Relaxed structures from a DFT study of an O vacancy near the interface of HfO2/SiO2 on Si(001) (model 2)

They can include metastable forms and reference structures, such as a clean host or a free molecule. Learned potentials proposed many of the starting structures, and made any amorphous part.

A periodic cell (H8Hf66O259Si244, charge +2), relaxed in HSE06:
577
Lattice="10.8885 10.8885 0 -10.8885 10.8885 0 -0.2638 -0.329 39.0348" pbc="T T T"
O 2.587 18.709 0.083
O -2.925 7.995 0.175
O 7.911 7.957 0.175
O 2.722 8.058 0.298
O -8.229 13.414 0.385
O 2.731 13.407 0.401
Si -1.855 9.186 0.548
Si 8.97 9.155 0.529
Si 1.626 6.892 0.639
Si -7.2 8.992 0.598
Si -3.497 12.528 0.649
Si 1.512 17.572 0.583
Si -4.013 6.87 0.664
Si 6.816 6.856 0.704
Si -9.334 12.274 0.738
Si 7.359 12.508 0.673
Si -1.91 3.421 0.751
Si 3.842 9.16 0.77
Si 1.629 12.266 0.783
Si -1.894 14.321 0.794
Si -7.161 14.57 0.801
Si 3.786 14.57 0.815
Si -0.187 18.837 1.707
Si -0.127 8.023 1.764
Si -5.431 13.372 1.833
Si -2.846 5.231 1.922
Si 5.488 13.393 1.887
Si -2.888 16.105 1.941
Si -0.12 2.499 1.978
Si -5.588 7.98 1.992
Si -8.253 10.607 1.952
Si -2.821 10.735 2.03
Si 8.078 10.726 2.047
Si -0.102 13.36 1.983
Si 2.604 5.284 2.073
Si 5.356 8.001 2.111
Si 2.689 10.684 2.093
Si 2.587 16.102 2.081
Si -1.424 6.619 3.211
Si -6.815 11.997 3.236
Si -1.459 17.482 3.222
Si 1.192 20.15 3.221
Si 1.201 3.91 3.346
Si 1.209 9.312 3.289
Si -4.249 9.39 3.337
Si 4.104 12.071 3.332
Si -4.221 14.759 3.324
Si 6.706 14.797 3.332
Si 4.007 6.59 3.415
Si 6.689 9.405 3.411
Si -1.386 11.986 3.393
Si 9.51 11.998 3.389
Si 1.187 14.763 3.38
Si 3.99 17.483 3.368
Si -2.818 7.971 4.597
Si -8.23 13.389 4.589
Si -2.793 18.857 4.643
Si 2.578 18.852 4.645
Si -0.132 5.28 4.683
Si 2.591 7.973 4.674
Si -0.066 10.64 4.742
Si -5.567 10.707 4.731
Si -2.806 13.403 4.654
Si 2.662 13.417 4.659
Si 8.093 13.41 4.664
Si -5.542 16.094 4.731
Si 5.337 16.108 4.712
Si -0.145 16.16 4.688
Si -0.062 21.503 4.703
Si 5.347 10.726 4.779
Si -1.467 3.894 6.035
Si -4.168 6.613 6
Si 1.253 6.609 6.038
Si -6.948 9.321 6.029
Si -1.476 9.295 6.04
Si -9.571 12.024 5.988
Si 1.311 12.038 6.028
Si -4.169 12.063 6.039
Si -6.919 14.734 6.043
Si -1.481 14.774 6.038
Si -4.159 17.487 6.018
Si 1.251 17.494 6.031
Si 3.951 9.329 6.052
Si 6.74 12.083 6.07
Si 3.979 14.769 6.071
Si -1.449 20.185 6.057
Si -0.065 2.506 7.341
Si 2.614 5.238 7.385
Si -2.83 5.253 7.386
Si -0.105 7.949 7.404
Si -5.555 7.954 7.362
Si 5.342 7.95 7.371
Si -8.267 10.685 7.408
Si -2.827 10.683 7.389
Si 2.622 10.688 7.426
Si 8.08 10.686 7.4
Si -5.523 13.412 7.406
Si -0.075 13.407 7.361
Si 5.371 13.428 7.424
Si -2.825 16.136 7.402
Si 2.613 16.145 7.402
Si -0.089 18.836 7.415
Si 1.263 3.872 8.732
Si -4.191 9.305 8.729
Si 6.707 9.303 8.732
Si -6.882 12.038 8.738
Si 4.008 12.046 8.746
Si -1.448 12.054 8.724
Si 9.456 12.058 8.727
Si 1.26 14.771 8.743
Si -1.467 6.593 8.752
Si 3.981 6.599 8.752
Si 1.249 9.317 8.765
Si -4.173 14.787 8.775
Si 6.723 14.8 8.782
Si -1.459 17.48 8.758
Si 3.981 17.502 8.762
Si 1.261 20.209 8.769
Si -0.117 5.219 10.094
Si -2.828 7.953 10.105
Si 2.625 7.969 10.132
Si -5.537 10.666 10.085
Si -0.145 10.66 10.097
Si 5.356 10.667 10.082
Si -8.234 13.417 10.072
Si -2.761 13.441 10.113
Si 2.652 13.421 10.079
Si 8.135 13.446 10.111
Si -5.546 16.142 10.128
Si -0.114 16.113 10.108
Si 5.343 16.15 10.132
Si -2.822 18.84 10.109
Si 2.63 18.867 10.144
Si -0.137 21.549 10.101
Si 1.217 6.588 11.441
Si -9.63 12.046 11.356
Si -4.136 12.03 11.376
Si 1.252 12.044 11.354
Si 6.757 12.031 11.371
Si 1.221 17.483 11.449
Si -4.171 6.611 11.492
Si -6.876 9.346 11.501
Si -1.504 9.31 11.499
Si 4.01 9.34 11.487
Si -6.883 14.755 11.475
Si 4.006 14.759 11.477
Si -4.169 17.492 11.489
Si -1.499 20.198 11.499
Si -1.422 3.912 11.551
Si -1.426 14.797 11.553
Si 2.576 10.74 12.743
Si 5.442 13.354 12.747
Si 0.016 2.488 12.803
Si 2.592 5.242 12.776
Si -0.158 7.912 12.843
Si -8.311 10.746 12.751
Si -2.866 10.715 12.833
Si 8.025 10.715 12.829
Si -5.448 13.354 12.754
Si 0.011 13.372 12.804
Si 2.595 16.134 12.78
Si -0.155 18.805 12.85
Si -2.847 5.267 12.915
Si -5.476 8.007 12.866
Si 5.411 8.003 12.856
Si -2.848 16.152 12.919
Si 3.993 6.596 14.078
Si 1.253 9.328 14.073
Si -1.407 12.04 14.11
Si 9.484 12.041 14.102
Si -6.926 12.11 14.075
Si 3.964 12.105 14.065
Si 3.993 17.488 14.085
Si 1.253 20.222 14.079
Si 1.371 3.819 14.221
Si -4.162 14.667 14.232
Si 1.37 14.704 14.216
Si 6.726 14.669 14.224
Si -1.553 6.663 14.344
Si 6.656 9.448 14.304
Si -4.233 9.452 14.313
Si -1.551 17.55 14.345
Si -5.934 15.757 15.295
Si 4.955 15.755 15.293
Si -0.356 4.905 15.365
Si -8.089 8.149 15.358
Si 2.799 8.143 15.354
Si -0.24 10.507 15.421
Si -7.499 13.975 15.404
Si 3.39 13.971 15.396
Si -0.353 15.79 15.363
Si -0.244 21.399 15.424
Si -2.509 2.632 15.533
Si -6.02 10.515 15.529
Si 4.87 10.51 15.52
Si -2.509 13.518 15.548
Si -2.61 8.438 15.689
Si 8.277 8.436 15.685
O -1.468 3.833 15.891
O -7.026 9.274 15.894
O 3.861 9.271 15.887
O -1.466 14.722 15.893
O -1.356 9.439 16.001
O -1.361 20.33 15.998
O 2.075 7.449 16.638
H -10.482 11.146 16.602
H 0.417 11.141 16.597
O 2.069 18.344 16.637
O 0.419 5.332 16.713
H -5.634 16.112 16.711
H 5.257 16.101 16.712
O 0.429 16.212 16.707
O 8.065 12.755 16.941
O -5.829 11.264 16.976
O 5.066 11.257 16.968
O -2.814 12.764 16.965
O -7.088 13.574 16.973
O 3.806 13.569 16.963
O -3.315 8.308 17.186
O 7.572 8.303 17.183
Si 1.179 6.457 17.516
Si 1.177 17.346 17.511
Si 4.658 12.545 17.877
Si -6.236 12.551 17.887
O 0.023 7.337 18.223
O 0.009 18.217 18.21
Si 7.617 12.324 18.435
O 2.124 5.604 18.529
O -3.307 10.688 18.533
O 7.593 10.686 18.521
Si -3.278 12.327 18.455
O 2.124 16.501 18.528
Si -3.316 9.078 18.616
Si 7.573 9.076 18.61
O -4.803 12.927 18.592
O 6.09 12.921 18.583
O -7.014 7.421 19.056
O 3.904 7.384 19.058
O -7.296 12.366 19.131
O 3.596 12.357 19.117
O 4.113 9.927 19.392
O -6.721 9.955 19.416
O -4.574 8.512 19.508
O 6.306 8.536 19.503
O -2.022 8.56 19.465
O -2.03 19.433 19.466
O -2.238 2.007 19.555
Si -0.547 7.891 19.607
O -2.257 12.895 19.591
Si -0.552 18.765 19.6
Si 3.07 6.151 19.699
Si 3.068 17.054 19.695
Si -6.151 8.524 19.858
Si 4.731 8.519 19.85
Si -7.24 11.224 20.238
Si 3.639 11.212 20.219
O 4.187 16.053 20.249
O 4.163 5.132 20.276
O 0.555 8.782 20.312
O 0.556 19.652 20.301
O -0.42 3.787 20.578
O -0.923 6.604 20.587
O -0.425 14.665 20.613
O -0.92 17.475 20.579
Si -1.237 2.378 20.806
O -4.101 5.766 20.805
Si -1.247 13.26 20.838
O -4.121 16.665 20.784
O 2.011 6.551 20.897
O 2.014 17.426 20.905
O -0.143 1.144 21.012
O -8.65 10.763 20.952
O 2.236 10.782 20.963
O -0.153 12.026 21.026
Si -5.482 15.975 21.305
Si 5.407 15.98 21.302
O -6.679 8.323 21.399
O 4.209 8.334 21.396
O 4.609 11.576 21.441
O -6.297 11.608 21.477
Hf -2.642 6.722 21.689
Hf 1.978 8.501 21.688
O -5.304 14.435 21.719
O 5.546 14.434 21.709
Hf -2.645 17.6 21.671
Hf 1.974 19.379 21.686
Hf 0.246 5.234 21.807
Hf 0.245 16.125 21.826
O -3.922 10.508 21.876
O 6.988 10.503 21.863
Si -9.856 11.42 21.924
Si 1.032 11.436 21.939
O -2.096 2.436 22.193
O -2.085 13.314 22.24
O -1.831 19.585 22.349
O -1.832 8.729 22.36
O -4.107 7.928 22.622
O 6.778 7.921 22.611
Si -5.289 11.092 22.593
Si 5.618 11.092 22.567
O -10.19 9.996 22.685
O 0.711 10.011 22.705
O -1.709 5.436 22.785
O -5.832 5.73 22.816
O 5.063 5.727 22.822
Si -3.285 9.338 22.794
Si 7.612 9.324 22.779
O -1.724 16.325 22.782
O -9.217 12.451 22.949
O 0.568 7.334 22.974
O 1.654 12.474 22.965
O 0.562 18.201 22.976
O 0.014 3.734 23.083
O 2.061 5.007 23.144
O 0.01 14.651 23.133
O 2.069 15.888 23.168
O -8.019 8.162 23.506
O 2.88 8.167 23.506
Hf -6.004 7.766 23.62
Hf 4.894 7.76 23.624
O -5.726 9.888 23.593
O 5.204 9.902 23.602
O -4.917 12.339 23.587
O 5.962 12.347 23.557
Hf 5.365 14.489 23.645
Hf -5.491 14.489 23.653
Hf -1.772 3.365 23.902
Hf -1.763 14.256 23.945
Hf -0.459 8.833 23.989
Hf -0.466 19.704 23.988
Hf 1.635 3.178 24.131
Hf 1.63 14.073 24.175
O -3.703 3.99 24.273
O -3.083 9.912 24.296
O 7.839 9.893 24.279
O -3.681 14.887 24.314
O -7.186 13.741 24.377
O 3.688 13.726 24.404
Hf 1.978 6.54 24.458
Hf 1.981 17.427 24.472
O -1.904 7.721 24.939
O -1.889 18.592 24.976
O -0.1 2.452 25.23
O 3.811 6.632 25.223
O 3.821 17.51 25.217
O -4.739 7.573 25.272
O 6.153 7.563 25.27
Hf 6.667 11.383 25.319
O -2.587 12.812 25.337
O 8.282 12.793 25.268
O -0.101 13.345 25.281
O 0.625 5.281 25.364
O -0.035 10.266 25.413
Hf -4.195 11.422 25.361
O 0.667 16.156 25.424
O -0.018 21.151 25.375
O 0.687 7.852 25.622
O 0.693 18.745 25.621
O -1.787 4.518 25.914
O 5.242 15.335 25.889
O -5.638 15.352 25.884
O -1.762 15.417 25.972
Hf -0.927 6.365 26.125
O 2.063 3.443 26.15
O 2.059 14.28 26.205
Hf -0.891 17.261 26.183
Hf -1.067 0.891 26.299
Hf 7.574 8.642 26.349
Hf -3.321 8.669 26.342
O 5.863 12.925 26.3
O -5.023 12.962 26.313
Hf -3.697 3.687 26.4
Hf -1.047 11.789 26.367
Hf -3.687 14.592 26.447
O -5.183 10.126 26.475
O 5.665 10.114 26.454
Hf -6.956 13.741 26.497
Hf 3.932 13.697 26.53
O -2.659 10.601 26.646
O 8.207 10.586 26.616
Hf -5.651 6.383 26.746
Hf 5.224 6.379 26.759
Hf 0.257 3.766 27.038
Hf -9.758 9.429 27.042
Hf 1.071 9.388 27.071
Hf 0.283 14.654 27.104
O -7.856 8.978 27.329
O 3.355 11.941 27.344
O -7.515 11.965 27.264
O -1.782 7.755 27.435
O 2.973 9.026 27.405
O -3.986 5.337 27.519
O -1.832 18.586 27.481
O -4.006 16.223 27.562
O -1.095 2.37 27.692
O -4.491 7.87 27.811
O 6.359 7.864 27.802
O -1.056 13.26 27.779
O 0.128 0.094 27.855
O -0.178 5.626 27.876
O 0.148 10.97 27.93
O -0.136 16.504 27.936
O 3.846 6.312 28.227
Hf -6.369 10.3 28.183
Hf 4.52 10.294 28.166
O 3.868 17.193 28.234
O 7.373 13.834 28.325
O -3.508 13.835 28.379
O -7.014 14.461 28.398
O 3.865 14.457 28.39
O 1.165 2.77 28.539
O 0.799 19.039 28.529
O 0.819 8.147 28.62
O 1.196 13.621 28.638
O -4.378 10.248 29.135
O 6.49 10.224 29.071
Hf -8.112 7.791 29.235
Hf -7.998 12.749 29.238
Hf -0.944 7.234 29.291
Hf 2.794 7.73 29.276
Hf -0.933 18.142 29.343
O -8.324 10.529 29.371
O 4.767 11.932 29.387
O -6.128 11.957 29.368
Hf 2.922 12.764 29.353
Hf -0.325 1.446 29.451
Hf -3.682 4.632 29.522
Hf 6.728 12.285 29.52
Hf -0.289 12.371 29.544
O -6.394 8.715 29.603
O 4.477 8.722 29.622
O 2.589 10.577 29.588
O 8.687 11.677 29.605
Hf -4.173 12.308 29.602
Hf -3.673 15.534 29.577
O -2.157 11.719 29.712
O -1.987 5.582 29.786
Hf -4.43 8.27 29.827
Hf 6.443 8.25 29.813
O -1.978 16.491 29.823
O 5.921 6.136 29.99
O -4.933 6.16 29.97
Hf 4.168 15.786 29.984
Hf 4.15 4.792 30.065
O -2.304 8.541 30.09
O 8.554 8.539 30.087
O 5.718 14.228 30.23
O -5.139 14.2 30.318
O 2.711 6.083 30.511
O 2.706 17.032 30.502
O 1.445 1.41 30.588
O 10.557 10.55 30.826
O 3.02 14.287 30.836
O 2.946 3.305 30.895
O -0.279 10.51 30.897
O 1.48 12.318 30.866
O -0.407 2.976 31.044
O -0.117 6.594 31.005
O -0.378 13.999 31.042
O 1.915 19.292 31.034
O 2.061 8.379 31.179
Hf 8.573 10.402 31.24
O -0.235 17.595 31.154
Hf 1.638 10.289 31.289
Hf -9.162 10.37 31.255
Hf -2.351 10.392 31.297
O -3.032 3.942 31.393
O -3.765 12.128 31.545
O 7.11 12.135 31.467
O -3.029 14.931 31.48
Hf -1.166 4.845 31.584
O -4.078 9.289 31.706
O 6.765 9.32 31.654
Hf -1.181 15.784 31.706
Hf 1.46 14.01 32.029
Hf 1.367 2.842 32.07
O 4.971 15.739 32.131
O -7.428 10.531 32.155
Hf 6.179 13.849 32.244
O -5.927 15.706 32.183
Hf 1.567 6.639 32.267
Hf 1.596 17.676 32.259
Hf -4.668 13.891 32.39
O 0.803 4.713 32.496
O 0.837 15.788 32.502
O 5.413 7.483 32.568
O 4.679 12.428 32.614
O -5.448 7.507 32.673
O -9.692 11.736 32.962
O -6.045 12.593 33.005
Si 6.166 8.82 33.073
Si -6.116 6.097 33.175
Si 4.743 6.105 33.17
Si -4.65 8.825 33.168
O -1.938 10.433 33.244
O 8.839 10.489 33.222
O 2.531 10.829 33.199
O -1.871 5.475 33.296
O 3.186 6.355 33.359
Si -6.605 11.143 33.385
O 3.21 17.266 33.36
O 0.58 7.66 33.629
O 5.095 9.921 33.633
Si 4.228 11.259 33.571
O -1.628 15.93 33.633
O 0.71 18.754 33.672
O -5.519 10.014 33.83
O 1.558 13.17 33.813
O 7.37 8.593 34.135
O -3.405 8.525 34.169
O 6.474 14.209 34.152
O -4.225 14.428 34.229
O 1.603 2.721 34.429
O -5.299 5.784 34.521
O 5.544 5.915 34.536
Si -9.158 11.922 34.479
Si -2.269 9.627 34.615
Si 8.53 9.689 34.587
O -7.664 11.373 34.635
Si 2.1 11.87 34.551
Si -1.657 5.218 34.861
O -0.694 3.9 35.009
O 3.666 11.832 35.004
Si 0.039 7.702 35.135
Si 0.071 18.773 35.13
Si -4.52 4.537 35.191
Si -1.668 16.206 35.202
O -0.955 20.025 35.217
O -0.905 9.013 35.253
Si -4.526 15.615 35.254
O -0.89 17.56 35.541
Si 0.786 3.64 35.574
O -0.907 6.456 35.55
O -3.034 4.964 35.655
O -10.089 11.365 35.656
O 1.093 11.431 35.711
O 1.612 4.974 35.805
O -2.909 10.495 35.831
O 7.834 10.487 35.823
O 1.651 15.887 35.752
O -3.147 16.241 35.813
O 1.32 7.594 36.151
O -0.869 15.123 36.15
O 1.357 18.57 36.194
O 5.464 15.114 36.493
O -5.466 15.2 36.492
Si 0.602 15.144 36.742
Si 2.055 17.196 36.662
Si 1.905 6.222 36.808
O 0.687 2.721 36.895
Si 0.22 1.17 37.011
O 3.516 6.224 37.009
O -1.175 11.978 37.034
O 3.624 17.13 36.956
O -1.377 1.084 37.09
Si 0.422 12.079 37.057
O 0.923 13.646 37.172
Si -2.406 10.934 37.301
Si 8.319 10.897 37.309
Si 4.63 5.186 37.587
Si 4.726 16.055 37.565
O 1.051 16.457 37.949
O 7.107 11.593 38.142
O -3.619 11.663 38.106
O 1.097 5.918 38.19
O 8.931 9.636 38.153
O -1.839 9.684 38.188
O -10.058 11.353 38.315
H -1.808 3.469 38.396
O -5.054 6.005 38.366
O 5.714 6.01 38.448
H -6.887 9.218 38.384
O 0.958 11.306 38.356
H -1.788 14.368 38.438
O 3.876 4.075 38.455
O 3.898 15.043 38.488
H 4.199 9.431 38.596
